DFT results

Task: estimate the r²SCAN+rVV10 result for tetragonal (P42/nmc) ZrO2 with Sn on 6.25% of the cation sites (clamped to the polar phase's (111) plane at +2% biaxial strain, in its own lowest orientation, one quasi-random Zr30Sn2O64 cell) (remark: the tetragonal cell is distorted, and is tetragonal only on average).
Answer: ECN of Sn 5.8, average bond length l<sub>av</sub> of Sn 2.063 angstrom, ECN of Zr 6.3, average bond length l<sub>av</sub> of Zr 2.143 angstrom, ECN of O 3.2 and average bond length l<sub>av</sub> of O 2.138 angstrom